[vdW-DF] Cs3RbLi2In2Cl12 (space group R3m): mean electron effective mass = 0.86 m_e
[GGA-PBEsol] ZrGeSi4O12 (space group C222): mean electron effective mass = 0.67 m_e
[SCAN] YNbO4 (space group P2/c): mean electron effective mass = 2.03 m_e
[PBE+D3(BJ)] Hf3ZrP4I4 (space group P3m1) (remark: doubtful): mean electron effective mass = 0.55 m_e
[rev-vdW-DF2] MoSSe (space group C2/m), two-dimensional crystal, thickness of 2 layers (remark: doubtful): mean electron effective mass = 0.73 m_e
[r²SCAN+D3(BJ)] Sb4SeTe5 (space group P2/m), two-dimensional crystal, 1-layer: mean electron effective mass = 0.12 m_e
[LDA] InGaS2 (space group P-3m1): mean electron effective mass = 0.15 m_e
[RPBE] MgZn3Sn2Si2O12 (space group R3): mean electron effective mass = 0.29 m_e
[r²SCAN] V4Fe4BiAs3 (space group P-43m): mean electron effective mass = 0.61 m_e
[RPBE+D3] Al5InGa2P2As6 (space group Pm) (remark: doubtful): mean electron effective mass = 0.36 m_e
[GGA-PBE] Sc4AlInN6 (space group Cmmm) (remark: doubtful): mean electron effective mass = 0.28 m_e
[WC] Al6As4SbP (space group Cm) (remark: doubtful): mean electron effective mass = 0.32 m_e
[PBEsol+D3(BJ)] perovskite MgGeO3 (space group Pnma): mean electron effective mass = 0.38 m_e
[GGA-PBE] Sn4Se5S3 (space group Cm): mean electron effective mass = 0.41 m_e
[rVV10] WMoO6 (space group Pm) (remark: doubtful): mean electron effective mass = 0.85 m_e
[GGA-PBE] InGaScAlO6 (space group R3): mean electron effective mass = 0.32 m_e
[PBE+D3(BJ)] BiSb3Se2Te4 (space group Cm), two-dimensional crystal, thickness of 2 layers: mean electron effective mass = 0.09 m_e
[RPBE] α-quartz SiO2 (space group P3_221): mean electron effective mass = 0.51 m_e; vs observed: SiO2 (amorphous): electron mass = 0.5 m_e (film, tunnelling effective mass, thermally grown thin oxide, Fowler-Nordheim tunnelling)
[PBE+D3(BJ)] SnSb2Se2Te2 (space group R3m), two-dimensional crystal, 1-layer: mean electron effective mass = 0.16 m_e
[PBE+D3(BJ)] In3TeSeS (space group Cm), sheet, 1 layer: mean electron effective mass = 0.20 m_e
[PBEsol+D3] Mg2CdZnO4 (space group P3m1): mean electron effective mass = 0.23 m_e
[PBE+D3(BJ)] Bi4S3Te3 (space group Cm) (remark: doubtful): mean electron effective mass = 0.32 m_e
[GGA-PBEsol] BaSr2Sn3O9 (space group P-3m1): mean electron effective mass = 0.13 m_e
[LDA] Sn3GeSSe7 (space group Pm), sheet, 1 layer (remark: doubtful): mean electron effective mass = 0.34 m_e